We ran PBEsol ΔSCF on r2SCAN+rVV10 geometries on a surface Si atom (bonded to 2 O and C, and to Cl of the adsorbate; 1.9 Å below the adsorbate-free surface's top heavy atom) beside reacted BCl3 (split into CH3BCl2 (with CH3 from the slab, with no bond to the surface) and Cl (on Si)) on amorphous SiO2 bearing 4.1 silicon-bound CH3 groups per square nanometer (coverage 0.69 per nm²) (remark: its lab check passed, but had no case like this; one small patch, and a learned potential made the glass; other products may be lower) and found that its binding energy E_b of the silicon 2p3/2 level with respect to the vacuum level of the surface without adsorbates (calibrated to one measured line) is 107.32 eV and its Si 2p3/2 CLS relative to the substrate component is -0.51 eV. We ran PBEsol ΔSCF on r2SCAN+rVV10 geometries on a surface Si atom (bonded to 3 Si, and to Al of the adsorbate; 0.2 Å below the adsorbate-free surface's top heavy atom; one of 2 alike) beside reacted AlMe2Cl (split into CH3AlCl (on Si) and CH3 (on Si)) on p(2×2) asymmetric-dimer reconstruction of clean Si(100) (coverage 0.85 per nm²) (remark: its lab check passed, but had no case like this; other products may be lower) and found that its binding energy E_b of the silicon 2p3/2 level with respect to the vacuum level of the surface without adsorbates (calibrated to one measured line) is 103.85 eV and its Si 2p3/2 CLS relative to the substrate component is -0.49 eV.